Crystal & Case & Method & Remark & Work function [eV] \\
\hline
MoReTe4 & sheet & r2SCAN meta-GGA & - & 4.49 \\
niobium(IV) oxide & atomically thin sheet & GGA-PBEsol & - & 5.46 \\
CuSnO2 & atomically thin sheet, in-plane strain: -0.75%, biaxial & GGA-PBEsol & doubtful & 5.03 \\
VWSe4 & atomically thin sheet, in-plane strain: +1%, biaxial & DFT-LDA & - & 5.61 \\